Simulation summary

Sc3Pd12Sn in P4/mmm, neutral Pd vacancy (site 5 of 5), 32-atom cell
functional: r2SCAN
near-Fermi-level density of states (DOS, window half-width ≈ 0.4 eV): 0.514 states/eV per atom

Pd₃Ni₂ intermetallic in No. 15, neutral nickel-on-palladium antisite defect (next to 6 Ni and 6 Pd), periodic cell with 30 atoms
functional: HISS
remark: doubtful: the cells may be in different spin or electronic states, so their differences needn't come from the stated change
near-Fermi-level density of states (DOS, window half-width ≈ 0.4 eV): 0.314 states/eV per atom
electron spin polarization in an energy window around EF: -36.10 %
total spin magnetic moment of the cell: 15.77 Bohr magnetons
largest single-site spin moment (m_max): 1.610 Bohr magnetons

Ti3Zn3N in Fd-3m
functional: optPBE-vdW
near-Fermi-level density of states (DOS, window half-width ≈ 0.4 eV): 0.746 states/eV per atom

AuAg₂In₄ intermetallic in No. 2
functional: HSE06
near-Fermi-level density of states (DOS, window half-width ≈ 0.4 eV): 0.338 states/eV per atom